Computed values

Within r²SCAN+rVV10, Cl6 Pb1 Sn2 (P212121) is found to have a calculated density of 4.68 g/cm^3, a ΔE vs. competing phases of 2 meV per atom and an E_coh of 3.29 eV atom⁻¹.
Fe3Rh2Ge (P-3m1) was studied in r²SCAN+rVV10, where its calculated density equals 9.59 g/cm^3, its ΔE vs. competing phases equals 16 meV per atom, its E_coh equals 5.36 eV atom⁻¹ and its Fermi-level density of states equals 0.33 per eV per atom.
Within r²SCAN, Cs2Lu2Sn3O10 (Cmcm) is found to have a calculated density of 5.69 g/cm^3 and an E_coh of 5.22 eV atom⁻¹.
As2 Pd1 (C2/c) was studied in r²SCAN, where its calculated density equals 7.12 g/cm^3, its ΔE vs. competing phases equals 14 meV per atom and its E_coh equals 3.61 eV atom⁻¹. In the lab, As2 Pd1 (pyrite, Pa-3) shows a density of 7.93 g/cm³ (single crystal, calculated from the measured unit cell).
Within r²SCAN, Al1 Li1 S2 (P-4m2) is found to have a calculated density of 2.08 g/cm^3 and an E_coh of 4.22 eV atom⁻¹.
Within r²SCAN, C1 Cs1 N1 (Pmmn) is found to have a calculated density of 2.80 g/cm^3, a ΔE vs. competing phases of 99 meV per atom and an E_coh of 4.73 eV atom⁻¹. Experiment gives C1 Cs1 N1 (cubic, Pm-3m) a density of 3.34 g/cm³ (298 K).
Within r²SCAN+rVV10, Cl1 H1 Hf1 (R-3m) is found to have a calculated density of 7.88 g/cm^3, a ΔE vs. competing phases of -9 meV per atom, an E_coh of 4.68 eV atom⁻¹ and a Fermi-level density of states of 0.08 per eV per atom.
Within r²SCAN+rVV10, B1 N1 Nb2 (Cmcm) is found to have a calculated density of 7.95 g/cm^3, a ΔE vs. competing phases of 29 meV per atom, an E_coh of 7.24 eV atom⁻¹ and a Fermi-level density of states of 0.25 per eV per atom. Experimentally, it has a density of 7.85 g/cm³ (orthorhombic, powder, X-ray density, nitrogen-deficient B1 N1 Nb2(1-x), X-ray diffraction).